Computed values

Gd2O3 (space group P-4m2) / rigid-ion Morse (force field) / energy relative to the C2/m structure: 312.9 meV/atom
cobalt monogermanide (CoGe) (space group F-43m, No. 216) / MACE-MPA-0 (machine-learned potential) / energy relative to the C2/m structure: 701.0 meV/atom
TaAl intermetallic (space group P-6m2, No. 187) / PBE (remark: doubtful: it includes the strain energy of another functional's geometry) / energy relative to the C2/m structure: -71.04 meV/atom
Li2FeCoO4 (lithium iron cobalt oxide) (space group I-4m2, No. 119) / r2SCAN (remark: doubtful: it includes the strain energy of another functional's geometry) / energy relative to the C2/m structure: 99.06 meV/atom
vanadium dioxide (VO2) (space group Pnma, No. 62) / r2SCAN (remark: doubtful: it includes the strain energy of another functional's geometry) / energy relative to the C2/m structure: 41.58 meV/atom
Bi (space group Fm-3m) / PET-OMAD-S (machine-learned potential) (remark: doubtful) / energy relative to the C2/m structure: 127.8 meV/atom
indium monotelluride (InTe) (space group P-6m2, No. 187) / LDA / energy relative to the C2/m structure: -19.10 meV/atom
geikielite (magnesium titanate) (space group R-3, No. 148) / rigid-ion Morse (force field) / energy relative to the C2/m structure: -46.63 meV/atom
MgZnO2 (magnesium zinc oxide) (space group P3m1, No. 156) / PBEsol / energy relative to the C2/m structure: 5.82 meV/atom
titanium monoxide (TiO) (space group P63/mmc, No. 194) / LDA (VWN) (remark: doubtful: it includes the strain energy of another functional's geometry) / energy relative to the C2/m structure: 46.75 meV/atom
K2AuF4 (potassium gold fluoride) (space group C2/m, No. 12), started as P2/c / PBE / energy relative to the C2/m structure: -0.33 meV/atom
rhombohedral Ba2BiTaO6 / PBEsol (remark: doubtful: it includes the strain energy of another functional's geometry) / energy relative to the C2/m structure: 0.84 meV/atom
cubic SRO (space group Pm-3m, No. 221) / TPSS (remark: not the ground state; doubtful: it includes the strain energy of another functional's geometry) / energy relative to the C2/m structure: -10.49 meV/atom
ilmenite-type cadmium metastannate / SevenNet-l3i5 (machine-learned potential) / energy relative to the C2/m structure: -83.02 meV/atom
LiNbO3-type zinc metastannate / SevenNet-l3i5 (machine-learned potential) / energy relative to the C2/m structure: -15.38 meV/atom
ferroelectric lithium niobate (space group R3c, No. 161), started as R3c / PBE (remark: doubtful: it includes the strain energy of another functional's geometry) / energy relative to the C2/m structure: -46.15 meV/atom
CsCl-type CoFe / PET-OMat-S (machine-learned potential) / energy relative to the C2/m structure: -37.95 meV/atom
α-gallium oxide (space group R-3c, No. 167) / PBE / energy relative to the C2/m structure: 9.23 meV/atom
monoclinic hafnium oxide (space group P21/c, No. 14) / r2SCAN / energy relative to the C2/m structure: -81.02 meV/atom
sodium bismuth titanate (NaBiTi2O6) (space group R3, No. 146) / LAK (remark: doubtful: it includes the strain energy of another functional's geometry) / energy relative to the C2/m structure: -55.81 meV/atom
Ta2O5 (space group Pbam) / r2SCAN (remark: doubtful: it includes the strain energy of another functional's geometry) / energy relative to the C2/m structure: -40.54 meV/atom
ZrTiC2 (space group P4/mmm) / PET-OMAD-S (machine-learned potential) / energy relative to the C2/m structure: 27.24 meV/atom
ZrO2 (space group Pnma) / PBEsol / energy relative to the C2/m structure: 114.2 meV/atom
NbTi3O8 (niobium titanium oxide) (space group P63mc, No. 186) / LAK (remark: doubtful: it includes the strain energy of another functional's geometry) / energy relative to the C2/m structure: 106.4 meV/atom
HfZrO4 (space group Cmmm) / PBEsol / energy relative to the C2/m structure: 8.69 meV/atom
MnFe3 intermetallic (space group P4/mmm, No. 123) / PBE (remark: doubtful: it includes the strain energy of another functional's geometry) / energy relative to the C2/m structure: -60.82 meV/atom
silicon (Si) / r2SCAN (remark: doubtful: it includes the strain energy of another functional's geometry) / energy relative to the C2/m structure: -81.17 meV/atom
Mg3ZnO4 (space group Cmmm) / SevenNet-l3i5+D3(BJ) (machine-learned potential) / energy relative to the C2/m structure: 1.94 meV/atom
ScAlN2 (scandium aluminum nitride) (space group I41/amd, No. 141) / MACE-MPA-0 (machine-learned potential) / energy relative to the C2/m structure: -18.07 meV/atom
LiCuO2 (space group P3m1) / MACE-MPA-0 (machine-learned potential) / energy relative to the C2/m structure: 118.3 meV/atom
NiFe intermetallic (space group R-3m, No. 166) / PBEsol (remark: doubtful: it includes the strain energy of another functional's geometry) / energy relative to the C2/m structure: 29.80 meV/atom
θ-Al2Cu (space group I4/mcm) / PET-MAD-S 1.6 (machine-learned potential) / energy relative to the C2/m structure: -85.81 meV/atom